Formula & Space group & System & Functional & Calculated energy range of the band gap covered by surface states [eV] & Calculated extension of filled surface states into the gap from the valence band edge [eV] & Calculated extension of empty surface states into the gap from the conduction band edge [eV] \\
\hline
Ti$_2$Pb$_3$O$_7$ & Imm2 & face: (0 1 0) & a search for surface states (r²SCAN+rVV10) & 0.00 & 0.00 & 0.00 \\